{"formula": "OH-terminated amorphous SiO2 (4.1 OH nm⁻²)", "case": "band of the C-C stretch of CH3 bonded to C (mixed with the N-C stretch of CH3 bonded to N; the higher in wavenumber of 2 such; 2 modes per cell) at the reacting site before the step O-H* + (O)2Hf(NEtMe)2* → (O)3Hf(NEtMe)* + HNEtMe (earlier: Hf(NEtMe)4 binds at O-H and loses NEtMe as HNEtMe, then the grafted group loses NEtMe as HNEtMe to another O-H), 1.5 nm² surface cell", "xc": "rev-vdW-DF2", "remark": "such values missed their lab check in r2SCAN+rVV10; one small patch, and a learned potential made the glass", "intensity-weighted band center in the harmonic approximation [cm^-1]": 1039}